Iron-site rhodium in trigonal Fe2ZrSr3O9 (space group P-3m1, #164) (sublattice concentration 1/6) was studied in r2SCAN+rVV10, where its electronic density of states near the Fermi level (within about 0.4 eV) equals 0.113 states/eV per atom, its degree of spin polarisation around E_F equals -4.05 %, its net spin magnetization integrated over the cell equals 19 μB and its maximum site-projected spin moment equals 3.628 μB. Lu substituting for Sc in Sc2Si3 (space group Fdd2) (1 in 12) was studied in r2SCAN+SOC, where its electronic density of states near the Fermi level (within about 0.4 eV) equals 0.356 states/eV per atom. Within PBEsol, triclinic Al3Cu2Ir2Ru3 (space group P-1, #2) is found to have an electronic density of states near the Fermi level (within about 0.4 eV) of 0.889 states/eV per atom. A neutral carbon monovacancy (site 6 of 7) in orthorhombic TiNb2Hf4C7 (space group Imm2, #44) (supercell of 28 atoms) was studied in HSE06, where its electronic density of states near the Fermi level (within about 0.4 eV) equals 0.194 states/eV per atom. A neutral Si vacancy (4-fold site) in La2Pt4InSi3 (space group P-4m2) (30-atom cell) was studied in BEEF-vdW, where its electronic density of states near the Fermi level (within about 0.4 eV) equals 0.599 states/eV per atom. Within HSE06, gallium-site tin in tetragonal AlGa4Ir (space group I4/mcm, #140) (sublattice concentration 1/16) (remark: doubtful) is found to have an electronic density of states near the Fermi level (within about 0.4 eV) of 0.240 states/eV per atom. W substituting for Fe (15-fold site) in Fe5Si3 (space group P63/mcm) (1 in 20) was studied in HSE06, where its electronic density of states near the Fermi level (within about 0.4 eV) equals 0.237 states/eV per atom, its degree of spin polarisation around E_F equals -29.24 %, its net spin magnetization integrated over the cell equals 39.57 μB and its maximum site-projected spin moment equals 2.599 μB. Strontium-site lanthanum in tetragonal Cu2Ca2Sr (space group P4/mbm, #127) (sublattice concentration 1/6) was studied in PBEsol, where its electronic density of states near the Fermi level (within about 0.4 eV) equals 0.721 states/eV per atom. Within PBEsol, orthorhombic AlZn3Ba4 (space group Pmm2, #25) is found to have an electronic density of states near the Fermi level (within about 0.4 eV) of 0.847 states/eV per atom. Within r2SCAN, Pt substituting for Pd in LaPdGa (space group P-6m2) (5.56% Pt) is found to have an electronic density of states near the Fermi level (within about 0.4 eV) of 0.720 states/eV per atom. monoclinic Al5CuNi6 (space group C2/m, #12) was studied in TM, where its electronic density of states near the Fermi level (within about 0.4 eV) equals 0.532 states/eV per atom. monoclinic Al8HfSc3 (space group Cm, #8) was studied in GAM, where its electronic density of states near the Fermi level (within about 0.4 eV) equals 0.472 states/eV per atom. Within vdW-DF3-opt1, arsenic-site silicon in trigonal Y5As3 (space group P-31m, #162) (sublattice concentration 1/18) is found to have an electronic density of states near the Fermi level (within about 0.4 eV) of 0.736 states/eV per atom. Within r2SCAN, Ti substituting for Zr in YZrN2 (space group R-3m) (1 in 7) is found to have an electronic density of states near the Fermi level (within about 0.4 eV) of 0.241 states/eV per atom. Within LDA, rhombohedral Al2CuNi2 (space group R3m, #160) is found to have an electronic density of states near the Fermi level (within about 0.4 eV) of 0.559 states/eV per atom. YAg5Al7 (space group C2) was studied in HSE06, where its electronic density of states near the Fermi level (within about 0.4 eV) equals 0.219 states/eV per atom.